DFT results

## Cs2HfTa3O9F3 in P213
DFT-r2SCAN results
remark: with most of the surface rearranged
weighted surface energy of the Wulff shape: 0.70 J/m2
area fraction of the dominant facet family in the Wulff shape: 96 %
equilibrium morphology flatness: 1
elongation of the Wulff shape: 1
equilibrium crystal shape (ECS) sphericity Ψ: 0.92
formation energy E_f of 5 nm NPs: -3.194 eV/atom

## AsKO₆Te in P3̄1c, No. 163
DFT-r2SCAN results
weighted surface energy of the Wulff shape: 0.57 J/m2
area fraction of the dominant facet family in the Wulff shape: 56 %
equilibrium morphology flatness: 1.65
elongation of the Wulff shape: 1
equilibrium crystal shape (ECS) sphericity Ψ: 0.90
formation energy E_f of 5 nm NPs: -1.340 eV/atom

## CsSr4N8 in Fmmm
r2SCAN+rVV10 results
weighted surface energy of the Wulff shape: 0.34 J/m2
area fraction of the dominant facet family in the Wulff shape: 53 %
equilibrium morphology flatness: 1.97
elongation of the Wulff shape: 1.4
formation energy E_f of 5 nm NPs: -0.560 eV/atom

## BO₆Sb₃ in P1̄, No. 2
DFT-r2SCAN results
weighted surface energy of the Wulff shape: 0.13 J/m2
area fraction of the dominant facet family in the Wulff shape: 39 %
equilibrium morphology flatness: 1.8

## V5O9 in C2/c
DFT-r2SCAN results
weighted surface energy of the Wulff shape: 1.00 J/m2
area fraction of the dominant facet family in the Wulff shape: 31 %
equilibrium morphology flatness: 1.1
elongation of the Wulff shape: 1.02
equilibrium crystal shape (ECS) sphericity Ψ: 0.93
formation energy E_f of 5 nm NPs: -2.548 eV/atom

## In₂Se₅ in C2/c, No. 15
r2SCAN+rVV10 results
weighted surface energy of the Wulff shape: 0.23 J/m2
area fraction of the dominant facet family in the Wulff shape: 41 %
equilibrium morphology flatness: 2.01
elongation of the Wulff shape: 1.43
equilibrium crystal shape (ECS) sphericity Ψ: 0.74
formation energy E_f of 5 nm NPs: -0.390 eV/atom

## TeSe2 in P-3m1
r2SCAN+rVV10 results
weighted surface energy of the Wulff shape: 0.29 J/m2
area fraction of the dominant facet family in the Wulff shape: 40 %
equilibrium morphology flatness: 1.96
elongation of the Wulff shape: 1
equilibrium crystal shape (ECS) sphericity Ψ: 0.88
formation energy E_f of 5 nm NPs: 0.067 eV/atom

## MgS₆Si₂Sr in I4/mcm, No. 140
r2SCAN+rVV10 results
weighted surface energy of the Wulff shape: 0.35 J/m2
area fraction of the dominant facet family in the Wulff shape: 76 %
equilibrium morphology flatness: 1
elongation of the Wulff shape: 2.76
equilibrium crystal shape (ECS) sphericity Ψ: 0.78
formation energy E_f of 5 nm NPs: -1.174 eV/atom

## As₂MgO₅ in P1̄, No. 2
DFT-r2SCAN results
remark: with most of the surface rearranged
weighted surface energy of the Wulff shape: 0.46 J/m2
area fraction of the dominant facet family in the Wulff shape: 43 %
equilibrium morphology flatness: 1.43
elongation of the Wulff shape: 1.15
equilibrium crystal shape (ECS) sphericity Ψ: 0.83
formation energy E_f of 5 nm NPs: -1.712 eV/atom

## Cs2CuSbSe4 in Fddd
r2SCAN+rVV10 results
weighted surface energy of the Wulff shape: 0.26 J/m2
area fraction of the dominant facet family in the Wulff shape: 40 %
equilibrium morphology flatness: 1.07
elongation of the Wulff shape: 1.86
equilibrium crystal shape (ECS) sphericity Ψ: 0.88
formation energy E_f of 5 nm NPs: -0.681 eV/atom

## CsLiGa2Te2Se2 in C2/m
r2SCAN+rVV10 results
weighted surface energy of the Wulff shape: 0.20 J/m2
area fraction of the dominant facet family in the Wulff shape: 32 %
equilibrium morphology flatness: 1.51
elongation of the Wulff shape: 1.7
equilibrium crystal shape (ECS) sphericity Ψ: 0.80
formation energy E_f of 5 nm NPs: -0.842 eV/atom

## C₉F₆LiSc₇Ta₄W in Cm, No. 8
DFT-r2SCAN results
weighted surface energy of the Wulff shape: 0.55 J/m2
area fraction of the dominant facet family in the Wulff shape: 72 %
equilibrium morphology flatness: 5.75
elongation of the Wulff shape: 1
equilibrium crystal shape (ECS) sphericity Ψ: 0.55
formation energy E_f of 5 nm NPs: -1.694 eV/atom

## VO2(B) in C2/m
DFT-r2SCAN results
weighted surface energy of the Wulff shape: 0.74 J/m2
area fraction of the dominant facet family in the Wulff shape: 38 %
equilibrium morphology flatness: 1.12
elongation of the Wulff shape: 1.12
equilibrium crystal shape (ECS) sphericity Ψ: 0.85
formation energy E_f of 5 nm NPs: -2.565 eV/atom

## FeNi₃ in C2/m, No. 12
DFT-r2SCAN results
weighted surface energy of the Wulff shape: 2.35 J/m2
equilibrium morphology flatness: 1.03
elongation of the Wulff shape: 1
equilibrium crystal shape (ECS) sphericity Ψ: 0.93
formation energy E_f of 5 nm NPs: 0.098 eV/atom

## Nd2B2C2TeSe in Aea2
r2SCAN+rVV10 results
weighted surface energy of the Wulff shape: 0.57 J/m2
area fraction of the dominant facet family in the Wulff shape: 66 %
equilibrium morphology flatness: 4.66
elongation of the Wulff shape: 1.01
equilibrium crystal shape (ECS) sphericity Ψ: 0.65
formation energy E_f of 5 nm NPs: -0.871 eV/atom

## CsBa2ReO6 in P21/c
DFT-r2SCAN results
weighted surface energy of the Wulff shape: 0.48 J/m2
area fraction of the dominant facet family in the Wulff shape: 40 %
equilibrium morphology flatness: 1.01
elongation of the Wulff shape: 1.11
equilibrium crystal shape (ECS) sphericity Ψ: 0.91
formation energy E_f of 5 nm NPs: -2.356 eV/atom

## TeV₇ in Pm3̄, No. 200
DFT-r2SCAN results
weighted surface energy of the Wulff shape: 2.08 J/m2
equilibrium morphology flatness: 1
elongation of the Wulff shape: 1
equilibrium crystal shape (ECS) sphericity Ψ: 0.97
formation energy E_f of 5 nm NPs: 0.126 eV/atom

## SSiTi in P4/nmm, No. 129
r2SCAN+rVV10 results
weighted surface energy of the Wulff shape: 1.04 J/m2
area fraction of the dominant facet family in the Wulff shape: 49 %
equilibrium morphology flatness: 2.29
elongation of the Wulff shape: 1
equilibrium crystal shape (ECS) sphericity Ψ: 0.81
formation energy E_f of 5 nm NPs: -0.967 eV/atom

## Ba6Sc2HfNbO12Br2 in P4mm, face: (2 1 0)
r2SCAN+rVV10 results
weighted surface energy of the Wulff shape: 0.43 J/m2
area fraction of the dominant facet family in the Wulff shape: 73 %
elongation of the Wulff shape: 1

## NbO₃Sr in P2₁/c, No. 14
DFT-r2SCAN results
weighted surface energy of the Wulff shape: 0.67 J/m2
area fraction of the dominant facet family in the Wulff shape: 33 %
equilibrium morphology flatness: 1.12
elongation of the Wulff shape: 1.87
equilibrium crystal shape (ECS) sphericity Ψ: 0.85
formation energy E_f of 5 nm NPs: -2.857 eV/atom

## CsHf6Zr3N12 in P31m
DFT-PBEsol results
weighted surface energy of the Wulff shape: 0.54 J/m2
area fraction of the dominant facet family in the Wulff shape: 74 %
equilibrium morphology flatness: 6.28
elongation of the Wulff shape: 1
formation energy E_f of 5 nm NPs: -1.486 eV/atom

## indium in Pmmm, No. 47
r2SCAN+rVV10 results
weighted surface energy of the Wulff shape: 0.43 J/m2
area fraction of the dominant facet family in the Wulff shape: 34 %
equilibrium morphology flatness: 1.5
elongation of the Wulff shape: 1.12
formation energy E_f of 5 nm NPs: 0.129 eV/atom
experimental value: In (I4/mmm): mean surface energy 0.63 J/m² (generally measured just below the melting point)

## GeRu₄Ti₃ in Im3̄m, No. 229
DFT-r2SCAN results
weighted surface energy of the Wulff shape: 2.64 J/m2
equilibrium morphology flatness: 1
elongation of the Wulff shape: 1
equilibrium crystal shape (ECS) sphericity Ψ: 0.96
formation energy E_f of 5 nm NPs: -0.501 eV/atom

## Re25Ga4 in I-43m, face: (1 0 0)
DFT-r2SCAN results
weighted surface energy of the Wulff shape: 2.73 J/m2
area fraction of the dominant facet family in the Wulff shape: 51 %
equilibrium morphology flatness: 1
elongation of the Wulff shape: 1
equilibrium crystal shape (ECS) sphericity Ψ: 0.95
formation energy E_f of 5 nm NPs: 0.360 eV/atom

## thallium hexafluoroarsenate in R3̄m, No. 166
DFT-r2SCAN results
weighted surface energy of the Wulff shape: 0.12 J/m2
equilibrium morphology flatness: 1
elongation of the Wulff shape: 1.41
formation energy E_f of 5 nm NPs: -2.318 eV/atom

## GeO₄Ra₂ in C2/m, No. 12
DFT-r2SCAN results
weighted surface energy of the Wulff shape: 0.52 J/m2
area fraction of the dominant facet family in the Wulff shape: 33 %
equilibrium morphology flatness: 1.15
elongation of the Wulff shape: 1.41
equilibrium crystal shape (ECS) sphericity Ψ: 0.87
formation energy E_f of 5 nm NPs: -2.497 eV/atom

## Li3SbS4 in Pmn21
r2SCAN+rVV10 results
weighted surface energy of the Wulff shape: 0.39 J/m2

## CuNa₂SbTe₃ in P2₁3, No. 198
r2SCAN+rVV10 results
weighted surface energy of the Wulff shape: 0.38 J/m2
equilibrium morphology flatness: 1
elongation of the Wulff shape: 1
equilibrium crystal shape (ECS) sphericity Ψ: 0.96
formation energy E_f of 5 nm NPs: -0.405 eV/atom

## B₆MoO₁₂ in R3̄, No. 148
DFT-r2SCAN results
weighted surface energy of the Wulff shape: 0.55 J/m2
area fraction of the dominant facet family in the Wulff shape: 56 %
equilibrium morphology flatness: 1
elongation of the Wulff shape: 1.01
equilibrium crystal shape (ECS) sphericity Ψ: 0.90
formation energy E_f of 5 nm NPs: -2.324 eV/atom

## palmierite-type Ba₃Nb₂O₈
DFT-r2SCAN results
weighted surface energy of the Wulff shape: 0.64 J/m2
area fraction of the dominant facet family in the Wulff shape: 29 %
equilibrium morphology flatness: 1
elongation of the Wulff shape: 1.08
equilibrium crystal shape (ECS) sphericity Ψ: 0.96
formation energy E_f of 5 nm NPs: -3.075 eV/atom

## cubic BaFeO3 in Pm-3m
DFT-r2SCAN results
weighted surface energy of the Wulff shape: 0.66 J/m2
area fraction of the dominant facet family in the Wulff shape: 99 %
equilibrium morphology flatness: 1
elongation of the Wulff shape: 1
equilibrium crystal shape (ECS) sphericity Ψ: 0.95
formation energy E_f of 5 nm NPs: -2.132 eV/atom

## Ni₆TaTe₂ in I4mm, No. 107
DFT-r2SCAN results
weighted surface energy of the Wulff shape: 0.74 J/m2
area fraction of the dominant facet family in the Wulff shape: 62 %
equilibrium morphology flatness: 3.48
elongation of the Wulff shape: 1
equilibrium crystal shape (ECS) sphericity Ψ: 0.72
formation energy E_f of 5 nm NPs: -0.099 eV/atom